Computed values

ωB97M-V without VV10//ωB97X-D3(BJ) predicts that gaseous As(SiH3)3 (name: tris(silyl)arsine) (remark: not checked against measurements) has an orientationally averaged static electronic polarizability of 17.9 Å^3.
PBEsol (partly with r2SCAN force constants) + T-matrix and Boltzmann transport predicts that interstitial B in zinc-blende GeSi (F-43m) (ordered model, charge +1, no free-carrier scattering) (remark: the same calculation in r2SCAN missed its lab check on dopants that give free carriers; from a small supercell, whose images affect the defect strongly; the real, disordered material conducts heat much less well) has a defect concentration nd that lowers κL by 10% at 300 K of 1.3e+19 per cm³ and a defect concentration nd that lowers κL by 50% at 300 K of 2.6e+20 per cm³.
r2SCAN + transition-state theory with r2SCAN vibrations gives Mo5Si3 (I4/mcm) (at stoichiometry) (remark: this method missed its lab check on diffusion in compounds; a lower path may exist) an Arrhenius activation energy of the basal-plane mass-transport diffusion coefficient of Si (not the tracer coefficient) at 300 °C of 5.64 eV, a log10[D_Si (cm² s⁻¹)] for net mass transport, not tracer diffusion, at 100 °C, ⊥ c of -75.6, a log10[D_Si (cm² s⁻¹)] for net mass transport, not tracer diffusion, at 300 °C, ⊥ c of -49.0, a log10[D_Si (cm² s⁻¹)] for net mass transport, not tracer diffusion, at 400 °C, ⊥ c of -41.7, a D0,⟂c(Si), net-transport diffusion coefficient, not tracer of 4 cm²/s and an activation volume for Si diffusion perpendicular to the c axis, net transport rather than tracer of 1.35 atomic volumes.
LAK on r2SCAN geometries gives a Zn atom (neighbours O at 1.89, 1.90 and 2.06 Å; H at 1.71 Å; nearest metal Zn at 3.08 Å; 1.71 Å from the defect) at an O vacancy holding one H (charge +1; as H on metal; the missing O was bonded to 2 In and 2 Zn; nearest metals Zn at 1.8 Å, In at 2.1 Å, In at 2.3 Å, Zn at 2.5 Å and In at 3.1 Å) in amorphous In-Ga-Zn oxide (In:Ga:Zn = 1:1:2) (remark: such values missed their lab check; a learned potential made the glass; the sign means little, as η is near 1) a ⁶⁷Zn NQCC (C_Q) of 23.8 MHz and an EFG asymmetry parameter η of 0.90.